When NiCrF<sub>6</sub> [#148] (lattice fixed to that of NiMoF<sub>6</sub>) is calculated with HSE, the theoretical min. direct gap is 2.846 eV and the highest spin moment of any atom is 1.832 μB.
We ran HISS on BaMgAlSn<sub>2</sub> [#119] (shear strain of +0.75% between the [001] and [100] directions) and found that its theoretical electronic band gap is 0.00 eV.
We ran r²SCAN on BaPdTe<sub>2</sub>O<sub>6</sub> [#15] (remark: without LO-TO splitting) and found that its maximum zone-center phonon frequency (no LO-TO splitting) is 791 cm⁻¹.
When CsMgAuS<sub>2</sub> [#67] is calculated with TASK, the CBM effective mass is 0.48 m₀.